First-principles data

| Crystal | Symmetry | System | Theory | Remark | Result |
|---|---|---|---|---|---|
| ordered Cs₀.₂₅Rb₀.₂₅K₀.₅Br | No. 10 | - | r²SCAN | - | mean Br-site bond distance (CN = 6) 3.438 Å |
| ZrPtSSe₃ | No. 6 | - | r2SCAN+D3(BJ) | - | mean Zr-site bond distance (CN = 6) 2.661 Å |
| Na₃TaSe₄ | No. 121 | - | r²SCAN | - | electron effective mass m* 1.08 m0 |
| ordered Sn₀.₅Si₀.₅HfO₄ | No. 10 | - | r²SCAN | - | electron effective mass m* 0.48 m0 |
| PtRhIn2 | P4/mmm | - | GGA-PBEsol | - | ρλ perpendicular to the c-axis 17.30 10⁻¹⁶ Ω m²; out-of-plane (c-axis) ρλ product 7.338 10⁻¹⁶ Ω m²; Poisson's ratio (Hill) 0.362; aggregate compressional wave velocity VP 4.277 km s⁻¹; polycrystalline shear wave velocity 1.986 km s⁻¹; Debye temperature (elastic) 260.2 K |
| BaTeSe₂ | No. 99 | biaxial ε∥ = +2%, (001) plane | HSE03 | - | calculated bandgap energy 0.00 eV |
| AlIn3Se4 | Pm-3m | - | SOGGA | - | K0 65 GPa |
| Cs3SeO4F | P-43m | - | PBEsol+D4 | doubtful | hole eff. mass (directional harmonic avg.) 2.330 m0 |
| CoPSe | No. 198 | fixed RhPSe cell | PET-OMat-S (machine-learned potential) | - | minimum optical phonon frequency ω_min at the Γ point (imaginary modes negative) 137.7 cm-1 |
| Pt₃Pd₃Ge₂Si | No. 38 | - | HSE | doubtful: it includes the strain energy of another functional's geometry | E_f -0.72 eV atom⁻¹ |
| Bi₂S₂Se | No. 58 | - | GGA-PBEsol | - | atomic volume 29.4 Å³ per atom |
| La2AlNiO6 | C2/m | - | GGA-PBEsol | doubtful: the cell and its end members may not have kept one structure | mixing enthalpy with respect to Imma LaNiO₃ and Imma LaAlO₃ 56.28 meV per atom |